Crystal & System & Functional & Remark & E_seg vs. substitutional solute in bulk Al3Sc (E_seg < 0: segregation favored) [eV] \\
\hline
Ti substituting for Al at the coincidence interface of Al3Sc(111) with Ta-terminated WC-type TaN(0001) & substituting for Al 1.1 Å from the interface plane, one solute atom per 0.87 nm², matched at 1:4 surface cells, rotated by 0°, TaN strained by -1.6% and -1.6% & r2SCAN & not checked against measurements; an idealized interface, with no sites tried inside the TaN & 0.08 \\